Calculated properties

Calculations on Si on Ga's site with added H near the interface of Al2O3 on Al0.25Ga0.75N(0001) (3.4 Å into the Al0.25Ga0.75N from interface 1, the Ga face, (0001), of Al0.25Ga0.75N against Al2O3) with DFT-HSE06 (remark: one site in one model; the passivant doesn't stay bonded at the defect; not checked against measurements) yield a binding energy E_b referenced to an isolated H atom, positive for a bound state, with the defect charge unchanged at +1 of -0.01 eV, a binding energy with respect to free atomic hydrogen (positive if favorable) for a Fermi level at the Al₀.₂₅Ga₀.₇₅N valence band edge of 3.00 eV and an E_bind(H) (isolated-atom reference, exothermic positive, E_F at midgap of Al₀.₂₅Ga₀.₇₅N) of 1.15 eV.
With HISS, we obtain for substitutional Au on the Si site with added H near the Si₄O₅N₂/Si(001) interface (3.4 Å into the Si from interface 1) (remark: one site in one model; not checked against measurements) a dissociation energy to release a free H atom with the Fermi level at the CBM of Si (positive if bound) of 2.39 eV.